* gas-phase reaction BCl₃ + HCOOH → BCl₂OCHO + HCl: CCSD(T)//ωB97X-D3(BJ) ΔrH(298 K) -17.3 kJ mol⁻¹